Simulation summary

With optB88-vdW//rev-vdW-DF2, we obtain for the reaction Al(hfac)(CH3)* → Al(hfac)* + CH3* on Cu(111) (hfac: hexafluoroacetylacetonate) (remark: the same calculation in rev-vdW-DF2 missed its lab check) a transition-state energy relative to the adsorbed reactant of 1.06 eV. Calculations on P on O's site in alpha-Al2O3 in R-3c (net spin 0 μB at charge +3 and 1 μB at charge +2, in a metastable form at charge +2) with DD-r²SCAN (remark: it has rearranged away from the named sites; one charge is never the lowest (negative U)) yield a mass-weighted structural difference ΔQ = (Σ m_i ΔR_i²)^½ between charge states +3 and +2 of 4.05 amu^½ Å and a largest atom displacement on changing charge state, +3/+2 of 0.61 Å.